DFT results

formula	symmetry	system	theory	remark	result
Si0.5Ge0.5(100)-(2×1), with one F on each dimer atom	-	etch step (*Ge)2(*SiF)GeF → the surface without it + GeF2(g) (GeF2 leaving, with its neighbour's F), 1.22 nm² cell	HSE06-D3(BJ)//r2SCAN+rVV10	r2SCAN+rVV10 missed its lab check on barriers; for the first to leave a perfect terrace; one random arrangement of the alloy	activation barrier 4.15 eV; reverse barrier (from an intermediate) 0.84 eV; overall barrier (largest rise from any state to a later one, desorption included) 4.62 eV
monoclinic hafnium(IV) oxide	P2_1/c, No. 14	Re_{Hf}, net spin moment: 1 μB for charge -2, 0 μB for charge -3, metastable defect configuration for charge -2	HISS	one charge is never the lowest (negative U); the host also self-traps holes; such values missed their lab check	emission width at 0 K (hole capture at charge -3) 0.50 eV
two-atom system of uncharged P and Ga in free space	-	lowest-energy state found, with respect to the isolated atoms	scalar-relativistic PBE0	not checked against measurements	interaction energy (0.2 Å apart) 8825.0 eV; interaction energy (0.25 Å apart) 5517.0 eV; interaction energy (0.3 Å apart) 3587.6 eV; interaction energy (0.35 Å apart) 2411.6 eV; interaction energy (0.4 Å apart) 1685.0 eV; interaction energy (0.45 Å apart) 1221.6 eV
non-crystalline In–Ga–Zn oxide with [In]:[Ga]:[Zn] = 1:2:1	-	Zn atom (neighbours O at 1.92, 2.04 and 2.05 Å; H at 1.61 Å; nearest metal Ga at 3.00 Å; 1.61 Å from the defect) at interstitial H (charge -1; as H on metal; nearest metals Zn at 1.6 Å, In at 2.2 Å, Ga at 2.2 Å, Ga at 3.3 Å and Zn at 3.6 Å)	HSE06 on r2SCAN geometries	such values missed their lab check; a learned potential made the glass; usually not the lowest form at this charge; includes a lasting rearrangement of the glass	quadrupole coupling C_Q of ⁶⁷Zn -28.0 MHz; field-gradient asymmetry η 0.37
antiparallel bilayer of H-WTe2 on H-MoTe2 midway between AbA BaB and AbA CbC stacking	-	site letters run upward, cations lowercase and anions uppercase, layers constrained to equal in-plane lattice constants	rev-vdW-DF2	not checked against measurements	electrostatic potential step (vacuum above minus below) 37.4 mV
bare Ru(0001) versus methylated amorphous SiO2 (a model of SiOCH), with 2.8 Si-CH3 and 1.4 OH per nm²	-	initial uptake of tricarbonyl(2,3-dimethylbutadiene)ruthenium after the inhibitor butanal (100 Pa; a layer with a one-molecule gap in each cell wherever it stays), precursor at 10 Pa	transition-state theory on r2SCAN+rVV10 (no better than guessing on published processes)	this method missed its lab check on sticking probabilities; first steps on ideal surfaces, not a film's selectivity; one patch of a glass that a learned potential made; the slab may have a lower form; this approach missed its lab check on selectivity; uptake on Ru(0001) may be too high; uptake on SiOCH may be too low	log10 of the uptake rate on Ru(0001) over that on SiOCH (150 °C) 13.3
indium gallium zinc oxide (InGaZnO4)	P2/m, No. 10	(Ga_{Zn}–Zn_{Ga}) defect complex, row-ordered Ga/Zn, charge state 0	r2SCAN	such values missed their lab check	initial-state O 1s binding-energy shift from the perfect crystal (one atom 3.4 Å from the defect's centre, the lower in value of 2 sorts there) -0.23 eV; initial-state O 1s binding-energy shift from the perfect crystal (one atom 3.4 Å from the defect's centre, the higher in value of 2 sorts there) 0.21 eV; initial-state O 1s binding-energy shift from the perfect crystal (one atom 3.5 Å from the defect's centre) 0.17 eV; initial-state O 1s binding-energy shift from the perfect crystal (one atom 4.3 Å from the defect's centre) -0.18 eV
hydroxylated wurtzite ZnO(0001) with 5.6 bridging OH/nm²	-	reaction O-H* + ZrCl4 → O-ZrCl3* + HCl (first ligand exchange), 1.08 nm² surface cell	rev-vdW-DF2//r2SCAN+rVV10	not checked against measurements; the polar slab has an unscreened field	reaction energy (from the separated reactants to the separated products) -1.81 eV; reaction energy (from the separated reactants to the separated products, at the best site found) -2.10 eV
breaking of the Si–N bond by aqueous HF plus H3O⁺ in a Si(OSiH3)2(NH2)-NHSiH3 cluster representing silicon oxynitride	-	3 extra explicit H2O, [preassociated etchant] = 1 M, associative mechanism	LC-ωPBE-D3(BJ)/SMD//B3LYP-D4	this method missed its lab check; the change with temperature is unreliable; probably overstates the barrier, as another protonated group would leave first; another path, with a much lower barrier, may be taken instead; ωB97M-V's Si-N barriers are far below those from measured etch rates	log10 of the Eyring rate per bond in s⁻¹ (80 °C, 1 mol/L of preassociated etchant) 7.6
reaction AlH(CH3CH(CH3)O)* → Al(CH3CH(CH3)O)* + H* on Al-terminated Al3Ti(110)	-	-	harmonic transition-state theory on rev-vdW-DF2	this method missed its lab check on barriers	log10 of the forward rate constant in s⁻¹ (200 °C) 5.0; log10 of the forward rate constant in s⁻¹ (300 °C) 6.6; log10 of the forward rate constant in s⁻¹ (400 °C) 7.7; log10 of the backward rate constant in s⁻¹ (300 °C, per site at unit coverages) 10.7
c-Ge (Fd-3m) at a substitutional N doping level of 6.8×10²⁰ cm⁻³ (atomic fraction 1.56%)	-	neutral dopants arranged periodically, fixed undoped r2SCAN cell, without spin-orbit interaction, Ec evaluated at L	HSE06 on r2SCAN geometries	not checked against measurements; the conduction band edge is ill-defined	shift on doping of the lowest level into which the conduction band edge splits -1.223 eV; spectral weight of the lowest level into which the conduction band edge splits 8 %; shift on doping of the second-lowest level into which the conduction band edge splits -0.060 eV; spectral weight of the second-lowest level into which the conduction band edge splits 70 %; shift on doping of the third-lowest level into which the conduction band edge splits 0.011 eV; spectral weight of the third-lowest level into which the conduction band edge splits 11 %
the gas-phase dissociative electron attachment e⁻ + HfOI → HfO + I⁻	-	-	ωB97M-V//ωB97X-D3(BJ)	not checked against measurements	thermochemical threshold energy at 0 K -0.32 eV
pre-reaction adduct in the vapor-phase ligand substitution NbCl5 + SiH3N(CH3)2 → Nb(N(CH3)2)Cl4 + SiH3Cl	-	spin-zero state	ωB97X-D3(BJ)	-	entropy at 298 K and 1 bar relative to the separated reactants -195.1 J/(mol K); total Hirshfeld charge on the first reactant's atoms -0.11 e
zinc-blende GaP	F-43m	vacancy of P, charge 0, spin 1/2, about Cs symmetry, nucleus: Ga with 3 P at 2.39 to 2.49 Å, 3.59 Å from the atom with the most spin	PBEsol on HSE06 geometries	this charge is never the stable one; rough, as it's sensitive to the k-mesh; the isotropic part lacks core polarization	isotropic ⁶⁹Ga hyperfine coupling a 242 MHz; axial ⁶⁹Ga hyperfine coupling b (A∥ = a + 2b) 10.9 MHz
Rh(CH2CHCH2)(CO)(a) → Rh(CO)(a) + CH2CHCH2(a), RhAl(110), Al/Rh termination	-	-	harmonic transition-state theory on r2SCAN+rVV10//rev-vdW-DF2	the same calculation in rev-vdW-DF2 missed its lab check on barriers; close to its periodic image, so may depend on the cell's size	log10 of the forward rate constant in s⁻¹ (200 °C) 2.4; log10 of the forward rate constant in s⁻¹ (300 °C) 4.2; log10 of the forward rate constant in s⁻¹ (400 °C) 5.4; log10 of the backward rate constant in s⁻¹ (300 °C, per site at unit coverages) 8.2
amorphous Si3N4 film surface with NH2 and NH site densities of 4.3 and 4.3 nm⁻², respectively	-	inhibitor layer of butanoic acid (bound by nPrCOOH + NH2* → C4H7O2* + NH3), 1.16 nm² supercell, coverage of 0.9 molecules/nm²	r2SCAN+rVV10	one patch of a glass that a learned potential made; the slab has a lower form	mean length of the O-Si bonds to the surface 1.71 Å; mean Bader charge of a molecule's largest adsorbed fragment -0.89 e; change in the cell's dipole moment from the uninhibited surface (positive if its positive end points outward) -0.04 e Å